Q: What does DFT (r2SCAN) give for TiRh4Al5 (110) (space group P4/mmm, no. 123) (8.3 Å thick film)?
A: The electronic density of states near the Fermi level (within about 0.2 eV) is 0.497 states/eV per atom.